DFT results

[r²SCAN] calcium magnesium zinc nitride (CaMg₂ZnN) (space group P4/mmm) (remark: doubtful: the cell and its end members may not have kept one structure): ΔH_mix relative to Ca₃ZnN (Pm-3m) and Mg₃ZnN (Pm-3m) = 36.09 meV atom⁻¹